Simulation summary

## AuNb2Te4 (P3m1)
r2SCAN+rVV10 results
remark: metallic, and in good metals electrons carry most of the heat
B/G: 2.05
longitudinal sound velocity v_L: 3.12 km/s
transverse sound velocity: 1.70 km/s
mean sound speed: 1.89 km/s
T_D: 190 K
κ_L,min: 0.41 W m-1 K-1

## tetragonal Ba2CrWO6 (I4/mmm)
r2SCAN+U results
B/G: 1.82
longitudinal sound velocity v_L: 5.49 km/s
transverse sound velocity: 3.09 km/s
mean sound speed: 3.44 km/s
T_D: 427 K
κ_L,min: 1.1 W m-1 K-1

## triclinic C5H5BF3NO (P-1)
r2SCAN+rVV10 results
B/G: 2.52
longitudinal sound velocity v_L: 3.52 km/s
transverse sound velocity: 1.79 km/s
mean sound speed: 2.01 km/s
T_D: 283 K
κ_L,min: 0.88 W m-1 K-1

## monoclinic CrPSe3S (C2/m)
r2SCAN+rVV10 results
B/G: 1.65
longitudinal sound velocity v_L: 3.58 km/s
transverse sound velocity: 2.07 km/s
mean sound speed: 2.30 km/s
T_D: 243 K
κ_L,min: 0.54 W m-1 K-1

## Na5(CN2)3 (Im-3m)
r2SCAN results
remark: metallic, and in good metals electrons carry most of the heat
B/G: 2.08
longitudinal sound velocity v_L: 6.17 km/s
transverse sound velocity: 3.34 km/s
mean sound speed: 3.73 km/s
T_D: 470 K
κ_L,min: 1.3 W m-1 K-1

## BaSi2O5 (Pnma)
r2SCAN results
B/G: 1.60
longitudinal sound velocity v_L: 5.32 km/s
transverse sound velocity: 3.11 km/s
mean sound speed: 3.45 km/s
T_D: 415 K
κ_L,min: 1.1 W m-1 K-1

## tetragonal SrNiPdSi2 (I-4m2)
r2SCAN results
remark: metallic, and in good metals electrons carry most of the heat
B/G: 1.81
longitudinal sound velocity v_L: 5.23 km/s
transverse sound velocity: 2.95 km/s
mean sound speed: 3.28 km/s
T_D: 376 K
κ_L,min: 0.92 W m-1 K-1

## tetragonal Ta5W4Mn (P4/mmm)
r2SCAN results
remark: metallic, and in good metals electrons carry most of the heat
B/G: 2.87
longitudinal sound velocity v_L: 4.67 km/s
transverse sound velocity: 2.28 km/s
mean sound speed: 2.56 km/s
T_D: 300 K
κ_L,min: 0.80 W m-1 K-1

## Ni2GaO2(BO3) ludwigite
r2SCAN+U results
B/G: 2.28
longitudinal sound velocity v_L: 7.53 km/s
transverse sound velocity: 3.96 km/s
mean sound speed: 4.43 km/s
T_D: 628 K
κ_L,min: 1.9 W m-1 K-1

## cubic CrCoRuGa (F-43m)
r2SCAN results
B/G: 1.80
longitudinal sound velocity v_L: 6.13 km/s
transverse sound velocity: 3.47 km/s
mean sound speed: 3.85 km/s
T_D: 494 K
κ_L,min: 1.3 W m-1 K-1

## TbBe13 (Fm-3c)
r2SCAN results
remark: metallic, and in good metals electrons carry most of the heat
B/G: 0.86
longitudinal sound velocity v_L: 9.17 km/s
transverse sound velocity: 6.19 km/s
mean sound speed: 6.75 km/s
T_D: 950 K
κ_L,min: 2.7 W m-1 K-1

## orthorhombic potassium pentachloronitrosylruthenate(II) (Pnma)
r2SCAN results
B/G: 2.40
longitudinal sound velocity v_L: 3.01 km/s
transverse sound velocity: 1.56 km/s
mean sound speed: 1.74 km/s
T_D: 180 K
κ_L,min: 0.41 W m-1 K-1

## tetragonal Sc5Bi4 (I4/m)
r2SCAN+rVV10 results
remark: metallic, and in good metals electrons carry most of the heat
B/G: 2.28
longitudinal sound velocity v_L: 3.18 km/s
transverse sound velocity: 1.67 km/s
mean sound speed: 1.87 km/s
T_D: 180 K
κ_L,min: 0.38 W m-1 K-1

## monoclinic Ag2HgSnTeS3 (Cm)
r2SCAN+rVV10 results
B/G: 3.60
longitudinal sound velocity v_L: 3.22 km/s
transverse sound velocity: 1.45 km/s
mean sound speed: 1.64 km/s
T_D: 164 K
κ_L,min: 0.39 W m-1 K-1

## monoclinic Sc3Hf2ZrN6 (C2/m)
r2SCAN results
remark: metallic, and in good metals electrons carry most of the heat
B/G: 1.33
longitudinal sound velocity v_L: 7.77 km/s
transverse sound velocity: 4.76 km/s
mean sound speed: 5.25 km/s
T_D: 692 K
κ_L,min: 1.9 W m-1 K-1

## orthorhombic Ba3Ca2 (Cmcm)
r2SCAN results
remark: metallic, and in good metals electrons carry most of the heat
B/G: 1.49
longitudinal sound velocity v_L: 2.66 km/s
transverse sound velocity: 1.58 km/s
mean sound speed: 1.75 km/s
T_D: 136 K
κ_L,min: 0.22 W m-1 K-1